Computed values

r²SCAN-D4//ωB97X-D3(BJ) gives the gas-phase DEA reaction VBr₄ + e⁻ → VBr₃⁻ + Br (remark: not checked against measurements) a thermodynamic threshold energy at 0 K of 0.04 eV. CCSD(T)//ωB97X-D3(BJ) gives the gas-phase dissociative electron attachment e⁻ + ScCl3(C2H4) → ScCl3⁻ + C2H4 (remark: not checked against measurements) a thermodynamic threshold energy at 0 K of -0.87 eV.